First-principles data

| Crystal | Space group | Case | Functional | Remark | Result |
|---|---|---|---|---|---|
| Si2N2O | Cmc21 | Cr migration by the interstitial mechanism, path: the lowest for long-range travel along one line, charge +1 | DFT-HSE06 | not checked against measurements | migration barrier 0.34 eV; migration volume (positive if pressure raises the barrier) 5.6 Å³ |
| O2 adsorbed on Ru(0001) precovered with 1.3 hfac per nm² | - | 1.59 nm² cell, hfac: hexafluoroacetylacetonate | rev-vdW-DF2 | an adsorbed state may be short-lived; it may split as it lands | net Bader charge on the adsorbate -0.87 e; work function change on adsorption 0.08 eV; highest harmonic wavenumber of the adsorbate 557 cm-1 |
| reaction Rh(CH<sub>2</sub>CHCH<sub>2</sub>)(CO)<sub>2</sub>* → Rh(CH<sub>2</sub>CCH<sub>2</sub>)(CO)<sub>2</sub>* + H* on Si-terminated MnP-type RhSi(011) (axes b < a < c) precovered with 20.2 Rh per nm² | - | slab cell with a surface area of 1.58 nm² | rev-vdW-DF2 | the surface itself rearranges | C-H distance in the transition state (breaking bond) 1.61 Å; magnitude of the transition state's imaginary frequency (rigid slab) 730 cm-1; net Bader charge on the adsorbate in the transition state -0.56 e; zero-point correction to the forward barrier -0.19 eV |
| bilayer of GaSe-type GaInS2 (S-In-Ga-S from the bottom) on ZrS2 sliding from AbC AccA to AbC BaaB stacking | - | bottom-up stacking notation, uppercase anions, strained into a commensurate 1×1 cell | rev-vdW-DF2 | not checked against measurements | lattice constant 3.695 Å; change in the electrostatic potential step (vacuum above minus below) -39.6 mV; switchable 2D polarization (half the magnitude of the change in the vertical dipole per area) 0.175 pC/m; peak interlayer shear stress (out of AbC AccA stacking) 348 MPa |
| GaN(0001) at θ(Cl) = 0.75 ML with respect to top-layer Ga | - | ligand transfer Cl* + H(Me2amd) → Me2amd* + HCl (Me2amd = N,N'-dimethylacetamidinate), which hands Me2amd to a top Ga atom (originally bonded to 3 N and 2 Cl), 1.05 nm² slab cell | HSE06-D3(BJ)//r2SCAN+rVV10 | not checked against measurements; includes a rearrangement after desorption; the polar slab has an unscreened field | desorption energy of the gaseous product -0.28 eV |
| metal-ferroelectric-metal stack of (001)-oriented Pca2_1 Hf<sub>0.5</sub>Zr<sub>0.5</sub>O<sub>2</sub> and Si-terminated CoSi<sub>2</sub>(001) at zero bias | - | 8 cation planes thick, ordered alloy, fluorite-type CoSi2 strained to fit the film, abrupt single-domain model, polarization counted from cubic fluorite, with 1/2 O removed and 1/2 F added for each outermost cation at its top interface, polarized toward the top interface, at the interface that the polarization points toward | r2SCAN+rVV10 | not checked against measurements; the electrode is strained by up to 5.1% | areal density of contacts from the film's O to the electrode's Si 3.8 per nm²; shortest length of contacts from the film's O to the electrode's Si 1.76 Å; mean length of contacts from the film's O to the electrode's Si 1.76 Å; areal density of contacts from the film's Hf to the electrode's Si 15.1 per nm²; shortest length of contacts from the film's Hf to the electrode's Si 2.77 Å; mean length of contacts from the film's Hf to the electrode's Si 3.00 Å |
| CH<sub>3</sub>CH<sub>2</sub>OH* → CH<sub>2</sub>CH<sub>2</sub>OH* + H* on ethylbenzene-precovered Mo(110) (1.7 molecules/nm²) | - | 1.75 nm² cell, PhEt: ethylbenzene | rev-vdW-DF2 | the search may have missed a lower arrangement of the layer | C-H distance in the transition state (breaking bond) 1.49 Å; magnitude of the transition state's imaginary frequency (rigid slab) 1088 cm-1; net Bader charge on the adsorbate in the transition state -0.45 e; zero-point correction to the forward barrier -0.17 eV |
| Hf(HCl)(NH2)Cl adsorbed on Hf/N-terminated HfN(100) | - | - | rev-vdW-DF2 | this method missed its lab check; some starts fell apart, so it may be short-lived | formation energy (against Hf(s), HCl(g), NH3(g) and H2(g)) -3.74 eV |
| siloxane-terminated α-quartz SiO<sub>2</sub>(0001) surface | - | C atom (bonded to 3 H and Al; one of 2 alike) of intact adsorbed AlMe2Cl, surface coverage 0.70 nm⁻² | PBEsol ΔSCF on r2SCAN+rVV10 geometries | not checked against measurements | core-level C 1s binding-energy shift (relative to C bonded to 3 H and Al in gaseous AlMe2Cl) -1.45 eV |
| gaseous Mo(PhEt)(CO)3 | - | name: tricarbonyl(ethylbenzene)molybdenum | G0W0@ωB97X-D3(BJ)//ωB97X-D3(BJ) | not checked against measurements | binding energy of occupied level 7 (counted from the highest, with levels of like energy grouped) 13.2 eV; binding energy of occupied level 8 (counted from the highest, with levels of like energy grouped) 13.6 eV; binding energy of occupied level 9 (counted from the highest, with levels of like energy grouped) 13.6 eV; binding energy of occupied level 10 (counted from the highest, with levels of like energy grouped) 14.2 eV; binding energy of occupied level 11 (counted from the highest, with levels of like energy grouped) 14.4 eV; binding energy of occupied level 12 (counted from the highest, with levels of like energy grouped) 14.7 eV |
| OH⁻-mediated Si–P bond cleavage in SiF<sub>3</sub>–PH<sub>2</sub> in water, a cluster model of phosphorus-doped silicon | - | 3 added explicit waters, c(etchant) = 1 mol/L, along the associative path | PBE0-D3(BJ)/SMD//B3LYP-D4 | this method missed its lab check; the change with temperature is unreliable | log10 of the Eyring rate per bond in s⁻¹ (80 °C, 1 mol/L of etchant) 4.8 |
| zinc-blende InP | - | (C<sub>P</sub> + Vac<sub>P</sub>) complex, charge +1, spin 1/2, about Cs symmetry, nucleus: In with 4 P at 2.55 to 2.59 Å, 4.11 Å from the atom with the most spin, mean of 2 alike | DD-PBE0 on HSE06 geometries | this charge is never the stable one; the isotropic part lacks core polarization | isotropic ¹¹⁵In hyperfine coupling a 56.0 MHz; axial ¹¹⁵In hyperfine coupling b (A∥ = a + 2b) 3.52 MHz |
| nitrogen outdiffusion at the niobium (110) surface | - | 1.6 × 10¹⁴ N atoms/cm², migration from the most favorable site 2.15–4.3 Å deep to the most favorable one no deeper than 2.15 Å | RPBE + harmonic transition-state theory on rescaled rev-vdW-DF2 geometries and vibrations | the same calculation in rev-vdW-DF2 missed its lab check | log10 of the rate constant in s⁻¹ (200 °C) -5.7; log10 of the rate constant in s⁻¹ (300 °C) -2.4; log10 of the rate constant in s⁻¹ (400 °C) -0.1 |
| O vacancy with added Cl near the interface of nitrided SiO2 on the polar faces of 4H-SiC | - | 0.9 Å past interface 1 into nitrided amorphous SiO<sub>2</sub> on the 4H-SiC(0001) Si face | DFT-HSE06 | one site in one model | net spin moment (charge state 0) 1 μB; length of the Cl atom's shortest bond, to Si (charge state 0) 2.059 Å; intrinsic atomic orbital (IAO) charge of the Cl atom (charge state 0) -0.27 e; largest Hirshfeld spin of one atom, on Si (charge state 0) 0.60 μB |
| addition channel of the gas-phase CrO<sub>2</sub>Cl<sub>2</sub> + N<sub>2</sub>H<sub>4</sub> reaction leading to CrO(NH<sub>2</sub>NH)(OH)Cl<sub>2</sub> | - | - | r2SCAN-D4//ωB97X-D3(BJ) | not checked against measurements; spin-contaminated; hybrids probably favor this open-shell state too much | reaction enthalpy at 298 K -92.3 kJ/mol |
| Ta<sub>3</sub>N<sub>5</sub> glass | - | reaction Ta-N + CH3OH → Ta-OCH3 + H-N of one molecule with one Ta-N bond, one site selected for a low-lying product, d(Ta–N) = 1.91 Å, ∠Ta–N–Ta = 95° and 112° involving this bond, attacked Ta with 6 N neighbors, leaving N with 3 Ta | PBE0-D3(BJ) on r2SCAN+rVV10 geometries | a learned potential made the glass | computed gap of the cell at Γ (before the molecule comes) 2.97 eV |